{"compound": "gaseous FeCl2(CO)4⁺", "system": "doublet, cation of: tetracarbonyldichloroiron", "method": "ωB97X-D3(BJ)", "Fe-Cl distance (center to ligand) [Å]": 2.172, "Fe-C distance (center to ligand) [Å]": 1.942, "smallest C-Fe-C angle [degrees]": 87, "largest C-Fe-C angle [degrees]": 180, "C-Fe-Cl angle [degrees]": 90, "Cl-Fe-Cl angle [degrees]": 180}
{"compound": "gaseous FeCl2", "system": "name: iron dichloride", "method": "ωB97X-D3(BJ)", "Fe-Cl distance (center to ligand) [Å]": 2.137, "Cl-Fe-Cl angle [degrees]": 180}
{"compound": "gaseous FeCl3⁻", "system": "quintet, anion of: iron trichloride", "method": "ωB97X-D3(BJ)", "Fe-Cl distance (center to ligand) [Å]": 2.236, "Cl-Fe-Cl angle [degrees]": 120}